Simulation summary

Q: What does PET-OMAD-S (machine-learned potential) give for PdPt3Te8 (#166) (remark: doubtful: it includes the strain energy of another functional's geometry)?
A: The formation energy is -0.3 eV/atom.

Q: What does r2SCAN give for In3NaSb2Te2 (#115)?
A: The directional harmonic mean hole mass ⟨1/m_h*⟩⁻¹ is 0.190 m0.

Task: estimate the r2SCAN result for NiAuS2 (#13).
Answer: cell volume per atom 17 A^3/atom

Q: What does HSE06 give for GeMoSe3Te (#6)?
A: The calculated bandgap energy is 0.0 eV.

Q: What does SevenNet-l3i5 (machine-learned potential) give for Ni3P2 (#115) (+3% uniaxial strain along [100], other dimensions held)?
A: The energy relative to the unstrained structure is 6.575 meV per atom and the uniaxial tensile stress (negative in compression) is 5.593 GPa.

Q: What does r2SCAN give for ZnN6 (#5) (at 6 GPa)?
A: The optical absorption threshold at 10 per micron is 3.751 eV, the spectral reflectance at 589 nm is 14.86 %, the RI at 589 nm is 2.255, the extinction coefficient at 589 nm is 0.000, the RI at 193 nm is 1.675 and the extinction coefficient at 193 nm is 2.515.

Task: estimate the DD-r²SCANH result for Rb2O8IBr (#119).
Answer: calculated bandgap energy 7.1 eV

Q: What does evGW0@r²SCAN give for C20H20S2 (#2) (at 1 GPa)?
A: The calculated min. direct gap is 4.577 eV.

Task: estimate the HSE06 result for Sn7Nb10 (#162).
Answer: minimum optical phonon frequency ω_min at the Γ point (imaginary modes negative) 43.49 cm⁻¹

Q: What does v2-sregTM give for SnHg3S4 (P-43m) (+1% biaxial strain in the (001) plane) (remark: doubtful)?
A: The directional harmonic mean hole mass ⟨1/m_h*⟩⁻¹ is 1.054 m0.

Task: estimate the HSE06 result for Li2MnSiSe4 (I-42m) (+2.25% biaxial strain in the (001) plane, other dimensions held).
Answer: calculated bandgap energy 3.0 eV

Q: What does rVV10 give for C14H14F2N2OZn (#2)?
A: The electron effective mass m* is 2.95 m0.